Simulation summary

- N,Cl-codoped polar orthorhombic ZrO$_{2}$ (Pca2_1) with N on 1.56% and Cl on 1.56% of the anion sites, fully relaxed Zr$_{32}$O$_{62}$NCl supercell: DFT-LDA (remark: not checked against measurements) Hill bulk modulus 219 GPa, Hill shear modulus 107 GPa
- Si-substituted Pca2₁ Hf$_{0.25}$Zr$_{0.75}$O$_{2}$, 3.12% of cation sites, stress-free, Zr$_{24}$Hf$_{7}$SiO$_{64}$ SQS supercell, one configuration: DFT (r2SCAN) (remark: not checked against measurements) Hill bulk modulus 191 GPa, Hill shear modulus 96 GPa
- gallium-doped Hf$_{0.25}$Zr$_{0.75}$O$_{2}$ in the polar Pca2_1 phase, Ga on 6.25% of cation sites with compensating V_O on 1.56% of O sites, stress-free, Zr$_{23}$Hf$_{7}$Ga$_{2}$O$_{63}$ SQS supercell, one configuration: DFT-LDA (remark: not checked against measurements) Hill bulk modulus 216 GPa, Hill shear modulus 94 GPa
- Pca21-phase Hf$_{0.5}$Zr$_{0.5}$O$_{2}$ doped with 6.25% Gd and 3.12% Ti (cation-site basis) and containing 1.56% compensating O vacancies (O-site basis), stress-free, Zr$_{15}$Hf$_{14}$Gd$_{2}$TiO$_{63}$ SQS supercell, one configuration: DFT (r2SCAN) (remark: not checked against measurements; uncertain, as one strain is very soft) Hill bulk modulus 197 GPa, Hill shear modulus 97 GPa
- polar orthorhombic Hf$_{0.5}$Zr$_{0.5}$O$_{2}$ (No. 29) with 1.56% of the anions replaced by C and 1.56% of the O sites vacant to balance charge, stress-free, Hf$_{16}$Zr$_{16}$CO$_{62}$ SQS supercell, one configuration: DFT (r2SCAN) (remark: not checked against measurements) Hill bulk modulus 215 GPa, Hill shear modulus 104 GPa
- Si,Ce-codoped polar orthorhombic Hf$_{0.5}$Zr$_{0.5}$O$_{2}$ (Pca2₁) with 6.25% Si and 6.25% Ce on the cation sites, stress-free, Hf$_{14}$Zr$_{14}$Si$_{2}$Ce$_{2}$O$_{64}$ SQS supercell, one configuration: DFT (PBEsol) (remark: not checked against measurements) Hill bulk modulus 178 GPa, Hill shear modulus 81 GPa
- P21/c ZrO$_{2}$ with 18.8% of the cations replaced by Tb, charge-balanced by O vacancies at 4.69% site concentration, stress-free, Zr$_{26}$Tb$_{6}$O$_{61}$ SQS supercell, one configuration: r2SCAN+rVV10 (remark: not checked against measurements) Hill bulk modulus 174 GPa, Hill shear modulus 80 GPa
- Al-Mo co-doped m-HfO$_{2}$ (P21/c), 12.5 cat% Al and 6.25 cat% Mo, stress-free, Hf$_{26}$Al$_{4}$Mo$_{2}$O$_{64}$ SQS supercell, one configuration: r2SCAN+rVV10 (remark: not checked against measurements) Hill bulk modulus 208 GPa, Hill shear modulus 85 GPa
- polar orthorhombic (Pca21) ZrO2 with Sc on 6.25% of the cation sites and H on 3.12% of the anion sites, stress-free, one quasi-random Zr30Sc2O62H2 cell: DFT (r2SCAN) (remark: not checked against measurements) Hill bulk modulus 201 GPa, Hill shear modulus 103 GPa
- Ba,W-codoped polar orthorhombic Hf$_{0.5}$Zr$_{0.5}$O$_{2}$ (Pca2₁) with 6.25% Ba and 6.25% W on the cation sites, stress-free, Hf$_{14}$Zr$_{14}$Ba$_{2}$W$_{2}$O$_{64}$ SQS supercell, one configuration: DFT-LDA (remark: not checked against measurements; uncertain, as one strain is very soft) Hill bulk modulus 205 GPa, Hill shear modulus 94 GPa
- Mg,Ta-codoped polar orthorhombic ZrO$_{2}$ (Pca2₁) with 6.25% Mg and 12.5% Ta on the cation sites, stress-free, Zr$_{26}$Ta$_{4}$Mg$_{2}$O$_{64}$ SQS supercell, one configuration: DFT (PBEsol) (remark: not checked against measurements) Hill bulk modulus 193 GPa, Hill shear modulus 98 GPa
- polar orthorhombic (Pca21) Hf0.5Zr0.5O2 with Na on 6.25% of the cation sites and compensating vacancies on 4.69% of the O sites, stress-free, one quasi-random Hf15Zr15Na2O61 cell: r2SCAN+rVV10 (remark: not checked against measurements) Hill bulk modulus 195 GPa, Hill shear modulus 84 GPa
- Ba,Mo-codoped polar orthorhombic ZrO$_{2}$ (Pca2₁) with 3.12% Ba and 3.12% Mo on the cation sites, stress-free, Zr$_{30}$BaMoO$_{64}$ SQS supercell, one configuration: DFT-LDA (remark: not checked against measurements; uncertain, as one strain is very soft) Hill bulk modulus 201 GPa, Hill shear modulus 99 GPa
- Hf$_{0.5}$Zr$_{0.5}$O$_{2}$:(Sc,Cl) in the polar Pca2₁ phase, 6.25% cation-site Sc and 3.12% anion-site Cl, stress-free, Hf$_{15}$Zr$_{15}$Sc$_{2}$O$_{62}$Cl$_{2}$ SQS supercell, one configuration: r2SCAN+rVV10 (remark: not checked against measurements) Hill bulk modulus 204 GPa, Hill shear modulus 107 GPa
- Hf$_{0.5}$Zr$_{0.5}$O$_{2}$:(Al,H) in the polar Pca2₁ phase, 6.25% cation-site Al and 3.12% anion-site H, stress-free, Hf$_{15}$Zr$_{15}$Al$_{2}$O$_{62}$H$_{2}$ SQS supercell, one configuration: r2SCAN+rVV10 (remark: not checked against measurements) Hill bulk modulus 210 GPa, Hill shear modulus 103 GPa